Calculated properties

According to EV93, the (100) surface of BaSbO2Cl [Cmcm] (5.8 Å film) has a CBM depth below vacuum of 3.2 eV.

According to HSE, the (11-20) Pb3SnO6 surface [#148] (11.9 Å thin film) has a CBM depth below vacuum of 3.8 eV.

According to BEEF-vdW, the (11-20) Ba2AuP surface [#160] (6.8 Å thin film) has a CBM depth below vacuum of 2.7 eV.

According to GGA-PBEsol, the (1 1 0) Pb4GeSe5 surface [#79] (13.4 Å thin film) has a CBM depth below vacuum of 3.6 eV.

According to HSE, the (010) surface of Cu2CdGeSSe3 [Cm] (8.0 Å film) has a CBM depth below vacuum of 4.1 eV.

According to r²SCAN+SOC, the (11-20) BaZn2Sb2 surface [#164] (9.1 Å thin film) has a CBM depth below vacuum of 2.7 eV.

At the HLE16 level, the (001) surface of PbTe2 [Pa-3] (11.4 Å film) shows a CBM depth below vacuum of 4.7 eV.

According to MS0, the (1 0 0) B2NP surface [#31] (4.3 Å thin film) has a CBM depth below vacuum of 4.9 eV.